With TASK, we obtain for a (1 0 0) slab of tetragonal YFeCrSi2 (I-4m2, #119) (7.7 Å thick) (remark: doubtful) a workfunction of 3.9 eV.
With r2SCAN meta-GGA, we obtain for a (1 0 0) slab of tetragonal LaY2In (I-4m2, #119) (9.5 Å thick) a workfunction of 3.1 eV.